We ran r2SCAN with spin–orbit coupling on LiCu2Sn in P63/mmc (r2SCAN structure) and found that its ρλ along the a axis at constant λ is 14.0 ×10⁻¹⁶ Ω m², its c-axis ρ₀λ figure of merit in the constant-mean-free-path approximation is 12.5 ×10⁻¹⁶ Ω m² and its resistivity-mean free path product ρλ in the constant-λ approximation (from the orientationally averaged conductivity) is 13.5 ×10⁻¹⁶ Ω m².

When Mo2Ni6P3 in Pmmn (r2SCAN structure, axes a < c < b) is calculated with DFT (PBEsol), the ρλ along the a axis at constant λ is 16.5 ×10⁻¹⁶ Ω m², the ρ₀λ product along b (constant mean free path approximation) is 28.7 ×10⁻¹⁶ Ω m², the c-axis ρ₀λ figure of merit in the constant-mean-free-path approximation is 23.2 ×10⁻¹⁶ Ω m² and the resistivity-mean free path product ρλ in the constant-λ approximation (from the orientationally averaged conductivity) is 21.6 ×10⁻¹⁶ Ω m².